Simulation summary

- bare (0001)-oriented β-Si3N4 surface, surface Si atom (bonded to 3 N, and to F of the adsorbate; 1.7 Å below the adsorbate-free surface's top heavy atom) beside reacted CF4 (split into CF2 (on N) and 2 × F (on Si)), surface concentration Γ = 0.67 nm⁻²: HSE06 ΔSCF on r²SCAN+rVV10 geometries (remark: its lab check passed, but had no case like this; the surface is metastable, as it has a lower form; other products may be lower) Si 2p3/2 BE (vs. E_vac of the adsorbate-free surface, one-point calibration to experiment) 107.35 eV, Si 2p3/2 CLS relative to the substrate component 0.54 eV
- Si(110) surface with each topmost Si atom bonded to one H atom, etch step (*Si)(*SiH)2SiH + H2O2(g) → (*SiH)2SiH(OH) + *Si(OH) (H2O2 breaking the Si-Si back bond), periodic slab with a lateral area of 1.25 nm²: r²SCAN+rVV10 (remark: not checked against measurements) product energy relative to the separated reactants -4.44 eV
- HCOOH* → COOH* + H* on Rh(211) at a MeCp precoverage of 1.7 nm⁻², simulation cell of 1.78 nm² in the surface plane: harmonic transition-state theory on optB88-vdW//rev-vdW-DF2 (remark: the same calculation in rev-vdW-DF2 missed its lab check on clean surfaces' barriers; the layer has a lower arrangement that the search missed; no saddle, as the path falls straight to the products) lg(k_fwd/s⁻¹) at 200 °C 11.6, lg(k_fwd/s⁻¹) at 300 °C 11.7, lg(k_fwd/s⁻¹) at 400 °C 11.8, 300 °C reverse rate constant per site at unit coverages, log10(k/s⁻¹) 5.4
- initially bare GaAs(110), after adsorbing 13.3 F per nm², 1.35 nm² cell: r²SCAN+rVV10 (remark: a rebuilt layer, which a real surface needn't reach; this method missed its lab check on level shifts) vacuum-level shift ΔE_vac from the unmodified surface, with the slab-interior potential as reference 1.71 eV
- pristine Mo(110) slab, band of the Si-H stretch of SiH bonded to three Mo (one mode per cell) at the reacting site before the step SiH3* → SiH2* + H* (earlier: SiH4 dissociates at its bond to H), lateral cell size 1.1 nm²: PBEsol d_avg of the bonds involved in the stretching mode 1.500 Å
- amorphous Ga-Zn oxide (Ga:Zn = 2:1), O atom (bonded to 2 Ga and 1 Zn at 1.84 to 2.10 Å) (the higher in coupling of 2 such), defect-free, quenched sample 6: r²SCAN with semicore states (remark: such values missed their lab check; a learned potential made the glass) ¹⁷O quadrupolar coupling constant C_Q 4.41 MHz
- 5-layer stack of BN in Ab Ca Bc Ca Ab stacking, site letters run upward through the stack, cations lowercase and anions uppercase: rev-vdW-DF2 (remark: not checked against measurements; this method probably binds layers somewhat too strongly) interlayer binding energy per unit area per interface 21.32 meV/Å²
- Ir [Fm-3m], Cd on Ir's site: PBEsol on r²SCAN geometries (remark: not checked against measurements) heat of solution of Cd from bulk cadmium 1.11 eV
- non-crystalline In-Zn oxide of metal composition In:Zn = 1:3, O atom (bonded to 1 In and 3 Zn; 3.95 Å from the defect) at interstitial H (charge +1; as a hydroxyl; nearest metals Zn at 2.3 Å, Zn at 2.4 Å, In at 2.6 Å, In at 2.8 Å and In at 2.9 Å): HSE06 on r²SCAN geometries (remark: such values missed their lab check; a learned potential made the glass) ¹⁷O quadrupolar coupling constant C_Q 2.16 MHz
- m-ZrO2, V(O)–Si(Zr) center, charge +1, spin 1/2, on the O site with 3 Zr at a mean 2.09 Å, about C1 symmetry, nucleus: Zr with 6 O at 2.04 to 2.35 Å, 3.82 Å from the atom with the most spin: DD-PBE0 on HSE06 geometries (remark: this charge is never the stable one) local spin population from Voronoi analysis 0.319 electrons
- MoCl4* → MoCl3* + Cl* on Mo-precovered, Si-terminated Mo3Si(110) (17.7 Mo/nm²), simulation cell of 1.35 nm² in the surface plane: RPBE//rev-vdW-DF2 (remark: no saddle, as the path falls straight to the products; a reactant or product has no intact minimum) E_max of the proposed path vs. gas-phase reactant -5.81 eV
- non-crystalline Ga-Zn oxide of metal composition Ga:Zn = 1:1, Ga atom (bonded to 4 O; 3.49 Å from the defect) at an O vacancy holding one H (charge -1; as H on metal; the missing O was bonded to 2 Ga and 1 Zn; nearest metals Ga at 1.9 Å, Zn at 2.1 Å, Ga at 2.6 Å, Zn at 3.0 Å and Zn at 3.1 Å): r²SCAN (remark: such values missed their lab check; a learned potential made the glass; metals trap two of the electrons) ⁷¹Ga quadrupole coupling C_Q (eQV_zz/h) 16.8 MHz, electric-field-gradient (EFG) asymmetry η 0.79
- non-crystalline In-Zn oxide of metal composition In:Zn = 2:1, O atom (neighbours Zn at 1.94 Å (which has 4 O), In at 2.05 Å (4 O), In at 2.10 Å (5 O); 3.28 Å from the defect) at an O vacancy holding one H (charge +1; as H on metal; the missing O was bonded to 1 In and 2 Zn; nearest metals Zn at 1.9 Å, In at 1.9 Å, Zn at 2.4 Å, In at 3.4 Å and In at 3.5 Å): r²SCAN (remark: such values missed their lab check; a learned potential made the glass; the sign means little, as η is near 1) ¹⁷O quadrupolar coupling constant C_Q -3.22 MHz, electric-field-gradient (EFG) asymmetry η 0.98
- LaF3(0001), ligand transfer F* + HI → I* + HF, which hands I to a top La atom (originally bonded to 9 F), 1.33 nm² cell: transition-state theory on RPBE//r²SCAN+rVV10 (remark: r2SCAN+rVV10 missed its lab check on barriers; a higher saddle may lie on the way; a lower path may exist; other bonds change too; the saddle may be that of another motion) log10 of the rate of passing over the activation barrier in s⁻¹ per available site, gas reactant at 1 Torr, 150 °C -2.5, log10 of the rate of passing over the activation barrier in s⁻¹ per available site, gas reactant at 1 Torr, 250 °C -1.6, log10 of the rate of passing over the activation barrier in s⁻¹ per available site, gas reactant at 1 Torr, 350 °C -1.1
- reaction of TaCl5 with PH3 to form Ta(PH2)Cl4 and HCl in the gas phase: transition-state theory with Eckart tunneling on PW6B95-D3(BJ)//ωB97X-D3(BJ) (remark: the same calculation in ωB97M-V missed its lab check on rates) base-10 logarithm of the limiting high-pressure rate constant k_∞ in cm³ molecule⁻¹ s⁻¹ at 100 °C -26.2, base-10 logarithm of the limiting high-pressure rate constant k_∞ in cm³ molecule⁻¹ s⁻¹ at 200 °C -23.5, base-10 logarithm of the limiting high-pressure rate constant k_∞ in cm³ molecule⁻¹ s⁻¹ at 300 °C -21.6, base-10 logarithm of the limiting high-pressure rate constant k_∞ in cm³ molecule⁻¹ s⁻¹ at 400 °C -20.3
- In-Ga-Zn oxide (amorphous, 3:2:1 metal atomic ratio), Zn atom (neighbours O at 1.98, 2.01, 2.09 and 2.28 Å; H at 1.74 Å; nearest metal Ga at 3.19 Å; 1.74 Å from the defect) at an O vacancy with one H 2.8 Å away (charge 0; as H on metal; the missing O was bonded to 1 In, 1 Ga and 2 Zn; the metals nearest to the vacant site are Ga at 2.0 Å, In at 2.0 Å, Zn at 2.2 Å, Zn at 2.5 Å and In at 3.6 Å): r²SCAN (remark: not checked against measurements; a learned potential made the glass; it may ionize in a larger cell; the isotropic part lacks core polarization; this form is never the stable one in HSE06) ⁶⁷Zn Fermi contact coupling constant -18.2 MHz, smallest-magnitude principal value of the ⁶⁷Zn hyperfine tensor -15.6 MHz, ⁶⁷Zn hyperfine principal value (intermediate in magnitude) -17.9 MHz, largest-magnitude principal value of the ⁶⁷Zn hyperfine tensor -21.2 MHz
- H at an interstitial site in amorphous Ga-Zn oxide (Ga:Zn = 1:2 at. ratio), 156-atom supercell, sample 6: DD-PBE0 (remark: a learned potential made the glass; the activation energy is too high, to judge by measurements) percolation barrier for migration, referenced to the deepest site, charge +1 1.24 eV
- Cu [No. 225], cleavage along a (111) plane doped with Sn at Cu sites, Sn areal density 6.03 nm⁻², i.e. 1 per 3 in-plane primitive cells, uncharged cell, interlayer spacing 2.06 Å at the cut: r²SCAN unrelaxed E_sep (opening δ = 0.25 Å) 0.166 J/m2, unrelaxed E_sep (opening δ = 0.45 Å) 0.429 J/m2, unrelaxed E_sep (opening δ = 0.49 Å) 0.486 J/m2, unrelaxed E_sep (opening δ = 0.65 Å) 0.705 J/m2, unrelaxed E_sep (opening δ = 0.9 Å) 1.014 J/m2, unrelaxed E_sep (opening δ = 1.4 Å) 1.460 J/m2
- decomposition of SiH3Cl* to SiH3* + Cl* over Co/Si-terminated CoSi(100) in the presence of coadsorbed CH2CHCH2 (3.4 nm⁻²), simulation cell of 1.17 nm² in the surface plane: optB88-vdW//rev-vdW-DF2 (remark: not checked against measurements; the layer rearranges into a higher form than its reference, and a lower one may exist; it may split as it lands) energy of reaction with all species adsorbed separately -0.23 eV
- Ga vacancy near the GaN(0001)/Al2SiO5 interface, GaN side of interface 1, the Ga-face (0001) of GaN facing Al2SiO5, 6.1 Å in, 4 N neighbours: HSE06 (remark: one site in one model; this method missed its lab check) Franck–Condon (vertical) charge transition level, -1 → -2, above the GaN valence band edge 2.40 eV, Franck-Condon shift in the final state of the -1 → -2 charge transition 0.65 eV, Franck–Condon (vertical) charge transition level, -2 → -1, above the GaN valence band edge 1.17 eV, Franck-Condon shift in the final state of the -2 → -1 charge transition 0.58 eV, mass-weighted displacement ΔQ between charge states -1 and -2 2.1 amu^½ Å
- gas-phase oxidative addition Ru(CH3)Cp(CO) + H2O → RuH(CH3)Cp(OH)(CO): PBE0-D3(BJ)//ωB97X-D3(BJ) (remark: the same calculation in ωB97M-V missed its lab check on transition metals' reaction enthalpies; the path may end in a higher isomer of the product) reaction enthalpy ΔH_r (298 K) 11.8 kJ mol⁻¹
- zinc-blende ZnSe [F-43m], Au on Zn's site, net spin 1 μB at charge 0 and 0 μB at charge -1: HSE06 mass-weighted displacement ΔQ between charge states 0 and -1 3.51 amu^½ Å, peak atomic displacement for the 0/-1 charge-state pair 0.12 Å
- ordered Mg0.5Zn0.5Se [No. 115], point defect In(Zn), ordered phase of the alloy: DD-RSH-CAM (remark: a lower state may be missing; a charge may not be stable; this method missed its lab check) (0/1+) CTL above the VBM 3.40 eV, (0/1+) CTL below the CBM 0.35 eV, (1-/0) CTL above the VBM 3.46 eV, (1-/0) CTL below the CBM 0.29 eV
- Mn at the coincidence interface of Mo(110) with N-terminated WC-type TaN(0001), one solute atom per 1.05 nm², matched at 15:14 surface cells, rotated by 0.4°, TaN strained by 1.4% and -0.7%: PBEsol (remark: not checked against measurements; an idealized interface, with no sites tried inside the TaN) minimum segregation energy over all sites, relative to a substitutional site in bulk Mo (negative if bound) -0.02 eV
- initially bare rutile GeO2(110), after replacing 3.7 O per nm² by 2 F each, reaction O(surface) + 2 HF(g) → 2 F(surface) + H2O(g), 1.07 nm² cell: rev-vdW-DF2//r²SCAN+rVV10 (remark: not checked against measurements; sensitive to the slab's thickness) avg. reaction energy, zero to current coverage -1.12 eV, mean energy change of the reaction on going from 2.8 nm⁻² to this coverage -0.69 eV
- ordered Hf0.5Zr0.5O2 [No. 7], Sc(Hf)–F(O) center, polar orthorhombic phase, Hf and Zr in alternate (001) planes, charge -1, spin 1/2, on the O site with 2 Hf and 1 Zr at a mean 2.11 Å, about C1 symmetry, nucleus: Sc with 6 O at 2.11 to 2.34 Å and 1 F at 2.13 Å, part of the defect, 3.97 Å from the atom with the most spin: r²SCAN on HSE06 geometries local spin population from Voronoi analysis 0.003 electrons
- chlorinated α-Al2O3(0001) with surface densities of 5.1 nm⁻² terminal Cl and 5.1 nm⁻² bridging OH, reaction O-H* + SiH2Cl2 → O-SiH2Cl* + HCl (first ligand exchange), periodic cell with a 1.37 nm² cross section: HSE06-D3(BJ)//r²SCAN+rVV10 calculated gap between the highest occupied and lowest unoccupied levels of the unreacted thin slab (surface states included) 6.88 eV, highest occupied orbital energy E_HOMO of the unreacted slab (vacuum level at zero) -9.46 eV, lowest unoccupied eigenvalue of the slab prior to the step (E_vac = 0) -2.58 eV, calculated band gap of the thin slab after the reaction step (surface states included, any gas-phase product removed) 6.32 eV, top of the slab's occupied states referenced to vacuum after the step once any gaseous product has left -8.90 eV, position of the reacted slab's lowest empty electronic state relative to E_vac after release of any product gas -2.58 eV
- clean p(2×2)-reconstructed Ge(100) surface with asymmetric dimers, band of the symmetric N-C stretch of CH3 bonded to N (the higher in wavenumber of 2 such; 3 modes per cell) at the reacting site after the step Hf(NMe2)4 → Hf(NMe2)3* + NMe2*, lateral cell size 1.3 nm²: rev-vdW-DF2 (remark: not checked against measurements; the product may have lower forms) IR band intensity per simulation cell (electric field along the surface normal) 46 km/mol
- TiSi2 [No. 63], point defect Sn(Ti), chemical potentials bounded by the elemental phases or spontaneous vacancy formation, competing compounds not considered: optB86b-vdW on r²SCAN geometries (remark: not checked against measurements) solution energy of Sn under Ti-rich conditions, relative to bulk Sn 5.96 eV, solution energy of Sn under Si-rich conditions, relative to bulk Sn 4.26 eV
- monoclinic HfO2 [P21/c], C on O's site next to Ta on Hf's site, charge -2, spin 1/2, on the O site with 4 Hf at a mean 2.20 Å, about C1 symmetry, nucleus: Ta with 1 C at 2.03 Å and 6 O at 2.08 to 2.28 Å, part of the defect and with the most spin: DD-PBE0 on HSE06 geometries (remark: transition-metal guests' couplings missed their lab check; much of the isotropic part may be the PAW potential's error; the PAW potential made test molecules' isotropic parts too large; the orbital term is left out, and may be large; the isotropic part lacks core polarization) A_iso(¹⁸¹Ta) -494 MHz
- TS1 (aqueous Si–O cleavage by HF2⁻, Si(OSiH3)F2-OSiH3 cluster model of SiO2), 2 further explicit waters, etchant at 1 mol/L, associative path; at this point: Si-F forms: ωB97M-V/SMD//B3LYP-D4 Si-O WBO (bond to leaving group) 0.75, intrinsic atomic orbital partial charge on the central silicon atom 2.02 e, IAO partial charge of the leaving oxygen atom -1.02 e, Wiberg bond order (WBO) of the forming silicon–fluorine bond 0.18
- vacant O site near the amorphous Al2O3/monolayer WSe2 interface, distance to interface 2 = 4.9 Å, in a-Al2O3, Al coordination number 3: HSE06+D3(BJ) (remark: one site in one model; a metastable level; this method missed its lab check; includes rebonding) optical (+1 → 0) transition level above the monolayer WSe2 VBM 2.04 eV, Franck-Condon shift in the final state of the +1 → 0 charge transition 1.45 eV, optical (0 → +1) transition level above the monolayer WSe2 VBM -0.56 eV, Franck-Condon shift in the final state of the 0 → +1 charge transition 1.15 eV, mass-weighted displacement ΔQ between charge states +1 and 0 5.4 amu^½ Å